* Sc5HfAu6 (Immm): r2SCAN mean Bader basin volume (Sc) 11.1 Å³, mean Bader basin volume (Hf) 13.5 Å³, mean Bader basin volume (Au) 27.4 Å³
* NaPtTeO6 (P-31c): r2SCAN mean Bader basin volume (Na) 8.5 Å³, mean Bader basin volume (Pt) 12.1 Å³, mean Bader basin volume (Te) 8.9 Å³, mean Bader basin volume (O) 14.7 Å³
* La5ZnSe4 (I4/m): r²SCAN+rVV10 mean Bader basin volume (La) 24.1 Å³, mean Bader basin volume (Zn) 33.6 Å³, mean Bader basin volume (Se) 32.8 Å³
* Sr2SnSe5 (P21212): r²SCAN+rVV10 mean Bader basin volume (Sr) 18.8 Å³, mean Bader basin volume (Sn) 19.1 Å³, mean Bader basin volume (Se) 31.8 Å³
* TlGaSi3O8 (P-1): r2SCAN mean Bader basin volume (Tl) 31.5 Å³, mean Bader basin volume (Ga) 8.6 Å³, mean Bader basin volume (Si) 2.8 Å³, mean Bader basin volume (O) 17.7 Å³
* La3Rh3Ga2 (Cmcm): r2SCAN mean Bader basin volume (La) 23.5 Å³, mean Bader basin volume (Rh) 24.4 Å³, mean Bader basin volume (Ga) 16.8 Å³
* MnGaAlSe4 (I-4): r²SCAN+rVV10 mean Bader basin volume (Mn) 15.2 Å³, mean Bader basin volume (Ga) 14.4 Å³, mean Bader basin volume (Al) 6.3 Å³, mean Bader basin volume (Se) 34.2 Å³
* Mg2Ga3CrS8 (R-3m): r2SCAN mean Bader basin volume (Mg) 6.4 Å³, mean Bader basin volume (Ga) 10.4 Å³, mean Bader basin volume (Cr) 9.9 Å³, mean Bader basin volume (S) 27.1 Å³
* TlSeS (C2): r²SCAN+rVV10 mean Bader basin volume (Tl) 29.2 Å³, mean Bader basin volume (Se) 29.1 Å³, mean Bader basin volume (S) 22.2 Å³
* Y2NiAlO6 (P21/c): r²SCAN+U mean Bader basin volume (Y) 11.7 Å³, mean Bader basin volume (Ni) 7.4 Å³, mean Bader basin volume (Al) 3.1 Å³, mean Bader basin volume (O) 11.8 Å³
* KSr2PuO5 (Immm): r²SCAN+U mean Bader basin volume (K) 21.7 Å³, mean Bader basin volume (Sr) 18.0 Å³, mean Bader basin volume (Pu) 14.4 Å³, mean Bader basin volume (O) 17.3 Å³
* La3BiN (Pm-3m): r²SCAN+rVV10 mean Bader basin volume (La) 24.5 Å³, mean Bader basin volume (Bi) 44.0 Å³, mean Bader basin volume (N) 14.6 Å³
* MgTi (Cmme): r2SCAN mean Bader basin volume (Mg) 13.2 Å³, mean Bader basin volume (Ti) 24.8 Å³
* NiCoTe4 (C2/m): r²SCAN+rVV10 mean Bader basin volume (Ni) 12.6 Å³, mean Bader basin volume (Co) 12.1 Å³, mean Bader basin volume (Te) 27.8 Å³
* TiPO4 (C2/c): r²SCAN+U mean Bader basin volume (Ti) 8.6 Å³, mean Bader basin volume (P) 2.8 Å³, mean Bader basin volume (O) 15.4 Å³
* PtAgZn6 (P-6m2): r2SCAN mean Bader basin volume (Pt) 20.7 Å³, mean Bader basin volume (Ag) 17.4 Å³, mean Bader basin volume (Zn) 12.7 Å³
* La3Zn2In (Cmmm): r2SCAN mean Bader basin volume (La) 26.1 Å³, mean Bader basin volume (Zn) 28.0 Å³, mean Bader basin volume (In) 34.5 Å³
* C12H17KO (P21): r²SCAN+rVV10 mean Bader basin volume (K) 20.9 Å³, mean Bader basin volume (H) 7.3 Å³, mean Bader basin volume (C) 9.6 Å³, mean Bader basin volume (O) 15.8 Å³
* Cr2Pt9Au (P4/mmm): r2SCAN mean Bader basin volume (Cr) 9.4 Å³, mean Bader basin volume (Pt) 16.4 Å³, mean Bader basin volume (Au) 15.7 Å³
* Sn3Se (Pmm2): r²SCAN+rVV10 mean Bader basin volume (Sn) 26.5 Å³, mean Bader basin volume (Se) 29.6 Å³
* Ag15Al4Sn (P4/mmm): r2SCAN mean Bader basin volume (Ag) 18.2 Å³, mean Bader basin volume (Al) 12.1 Å³, mean Bader basin volume (Sn) 20.5 Å³
* NaPtPb2 (Cmcm): r2SCAN mean Bader basin volume (Na) 10.1 Å³, mean Bader basin volume (Pt) 28.9 Å³, mean Bader basin volume (Pb) 30.4 Å³
* HfZnGa (Imma): r2SCAN mean Bader basin volume (Hf) 16.6 Å³, mean Bader basin volume (Zn) 15.1 Å³, mean Bader basin volume (Ga) 17.1 Å³
* Sr2TmSbO6 (P21/c): r2SCAN mean Bader basin volume (Sr) 16.5 Å³, mean Bader basin volume (Tm) 11.7 Å³, mean Bader basin volume (Sb) 8.7 Å³, mean Bader basin volume (O) 14.0 Å³